polar orthorhombic HfO<sub>2</sub> (space group 29) with a cation-site Ce fraction of 6.25%, (111) film at -3% biaxial strain, one quasi-random Hf30Ce2O64 cell, single domain, axis 1 the long one and 3 along the polarization as counted from fluorite by DFT (PBEsol) (remark: not checked against measurements) → C44 89 GPa, C55 94 GPa, C66 134 GPa
silicon (100) surface, 2×1 dimer reconstruction, with one chlorine atom on each dimer atom, reaction Cl* + Si2H6 → SiH3* + SiH3Cl, 1.18 nm² cell, gas at 10 Pa by transition-state theory on rev-vdW-DF2//r2SCAN+rVV10 (remark: this method missed its lab check on sticking probabilities; a higher saddle may lie on the way; a lower, reacted state exists; the saddle covers only part of the step; with estimated vibrations) → log10 of the surface reaction rate constant relative to the adsorbed state, k in s⁻¹, T = 250 °C -10.5
face-centered cubic Rh(100) coated with a thin melt-quenched Al<sub>2</sub>O<sub>3</sub> film, layer of 52 atoms per nm², mean of 2 samples, 116 Å² surface cell by LAK + Boltzmann transport (remark: the same calculation in r2SCAN missed its lab check; a learned potential made the layer) → fraction of drift momentum lost in surface scattering, 1 - p (0 if specular) 0.723, resistivity size-effect coefficient per surface, Δρ × t, thick-film limit 4.77 μΩ cm nm
amorphous In-Ga-Zn oxide (In:Ga:Zn = 1:2:1), O atom (bonded to 1 In and 2 Ga; 3.40 Å from the defect) at an O vacancy (charge 0; the missing O was bonded to 3 Ga; nearest metals Ga at 1.5 Å, Ga at 1.7 Å, Ga at 2.6 Å, Ga at 3.4 Å and Zn at 3.4 Å) by HSE06 on r2SCAN geometries (remark: such values missed their lab check; a learned potential made the glass) → electric quadrupole coupling constant C_Q of the O-17 nucleus 5.25 MHz
the reaction BC* → B* + C* on Ir(211) by optB88-vdW//rev-vdW-DF2 (remark: the same calculation in rev-vdW-DF2 missed its lab check) → E<sub>a</sub> from the adsorbed reactant 0.85 eV
GaInZnO<sub>4</sub> (space group R3m), P<sub>O</sub> center, ordered model, (3 Ga + 1 Zn)-coordinated O site, charge +1, P relaxed off the site by r2SCAN meta-GGA → P displacement from the ideal lattice site 0.71 Å
W (space group Im-3m), in tension along [211], other stresses relaxed by RPBE → tensile Cauchy stress σ at a strain of 15% 28.4 GPa, tensile Cauchy stress σ at a strain of 17.5% 28.1 GPa, tensile Cauchy stress σ at a strain of 20% 21.7 GPa
the gas-phase reaction AsMe2(NH2) → AsMe2 + NH2 by PBE0-D3(BJ) (remark: not checked against measurements) → BDE at 298 K 281.5 kJ mol⁻¹, ΔS of reaction at T = 298 K and p = 1 bar 157 J/(mol K)